formula; system; functional; remark; result
near-interface Si vacancy in Si4O5N2/Si(001); depth 1.8 Å in Si (interface 2), site coordinated by 4 Si; TASK; "one site in one model; includes a wider rearrangement of the stack; not converged with the cell's size; the same calculation in HSE06 missed its lab check"; transition level above valence band of Si (0/-1) 0.27 eV
undercoordinated Si atom with two Si neighbours and one O neighbour near the interface of a La-doped HfO2/SiO2 stack on Si(001); 0.4 Å from the bottom SiO2/Si(001) interface (interface 4), on the Si side; HSE; "one site in one model; this method failed its lab check"; "transition level above valence band of Si (0/-1) 1.13 eV; transition level below conduction band of Si (0/-1) -0.01 eV; transition level above valence band of amorphous HfO2 (0/-1) 3.88 eV; transition level below conduction band of amorphous HfO2 (0/-1) 1.67 eV; transition level above valence band of amorphous SiO2 (0/-1) 4.83 eV; transition level below conduction band of amorphous SiO2 (0/-1) 2.65 eV"
H_i in the interfacial region of Si3N4 on Si(001); d = 1.5 Å from interface 1 into a-Si3N4, bonding: 1 N (q = +1), 1 Si (q = -1); TASK; "one site in one model; the same calculation in HSE06 missed its lab check"; transition level above valence band of Si (+1/-1) 0.54 eV
SiO2 on Si(001) under 1.5% biaxial compression; Si dangling bond (backed by three Si, a model of the Pb1 centre) near the interface, 1.0 Å into the Si from interface 1; HSE; "one site in one model; this method failed its lab check"; "transition level above valence band of Si (+1/0) 0.03 eV; transition level below conduction band of Si (+1/0) 0.92 eV; transition level above valence band of amorphous SiO2 (+1/0) 3.57 eV; transition level below conduction band of amorphous SiO2 (+1/0) 3.90 eV; transition level above valence band of Si (0/-1) 0.95 eV; transition level below conduction band of Si (0/-1) 0.00 eV"